Computed values

We ran r²SCAN on a Σ9(221) grain boundary in Cu with O in hole 1 and found that its excess volume is 0.449 Å and its specific resistance is 0.825 fΩ m².

We ran r²SCAN on a (10-12) grain boundary in Ru with C in hole 1 and O for its roomy atom and found that its excess volume is 1.33 Å and its specific resistance is 1.115 fΩ m².

We ran r²SCAN on a Σ13(510) CSL boundary in W with solute Cl placed interstitially at site no. 1 and found that its excess volume is 0.782 Å and its specific resistance is 1.821 fΩ m².

When the S-doped Mo Σ19(116) grain boundary (interstitial site 2) is calculated with r²SCAN, the excess volume is 0.612 Å and the specific resistance is 1.172 fΩ m².

We ran r²SCAN on the Ir Σ5(210) grain boundary with C at interstitial site 1 and found that its excess volume is 0.614 Å and its specific resistance is 1.021 fΩ m².

We ran r²SCAN on a Σ9(114) molybdenum grain boundary with sulfur both in interstice 1 and substituted at the tight site, plus oxygen in interstice 3 and found that its excess volume is 1.64 Å and its specific resistance is 1.931 fΩ m².

We ran r²SCAN on the Cu Σ5(100) twist GB with S substituted at the tight site and found that its excess volume is 0.746 Å and its specific resistance is 0.622 fΩ m².

When the Σ13(510) boundary of Cu with C segregated to the compact substitutional site is calculated with r²SCAN, the excess volume is 0.400 Å and the specific resistance is 0.386 fΩ m².